When the reaction O-Al(iBu)2* + H2O → O-Al(iBu)(OH)* + isobutane (co-reactant's ligand exchange; following O-H* + Al(iBu)3 → O-Al(iBu)2* + isobutane; the grafted Al is bonded to one O and one OH of the surface) on hydroxylated α-cristobalite SiO2(101) (single silanols, 4.9 OH/nm²) (A_cell = 1.63 nm²) is calculated with HSE06-D3(BJ)//r²SCAN+rVV10 (remark: r2SCAN+rVV10 missed its lab check on barriers), the energy barrier relative to the adsorbed reactants is 0.73 eV, the ΔE‡ relative to separated reactants is -0.20 eV and the Ea,rev (from adsorbed products) is 1.18 eV.